Computed values

a shorted capacitor of wurtzite Al0.67Sc0.33N (0001) between Pt(111) electrodes (8 cation planes thick, ordered alloy with zigzag chains of the rarer cation, fcc Pt strained to fit the film, abrupt single-domain model, with Sc in place of all the outermost cations at its top interface) was studied in r2SCAN+rVV10 (remark: not checked against measurements), where its difference in average electron barrier height of the two interfaces (polarization up minus down) equals 0.31 eV, its energy difference between polarization states (up minus down) equals -0.78 J m⁻² and its top-electrode bias that makes the up and down polarization states degenerate, to first order equals 0.35 V.